Task: estimate the DD-PBE0 on HSE06 geometries result for a substitutional N impurity at the O site (N_{O}) in orthorhombic HfO2 (space group Pca2_1) (q = +2, S = 1/2, 3-fold coordinated O site with a mean Hf–O distance of 2.10 Å, approximate C1 symmetry) (remark: the electron may be partly the host's own).
Answer: net spin magnetization summed over all Hf sites 0.01 electrons, net spin magnetization summed over all N sites 0.75 electrons and net spin magnetization summed over all O sites 0.23 electrons

Q: What does HSE06 give for a vacancy–vacancy defect pair (v_{Hf}–v_{O}) in zircon-type HfSiO4 (q = -3, S = 1/2, approximate Cs symmetry)?
A: The net spin magnetization summed over all Hf sites is 0.06 electrons, the net spin magnetization summed over all O sites is 0.31 electrons and the net spin magnetization summed over all Si sites is 0.62 electrons.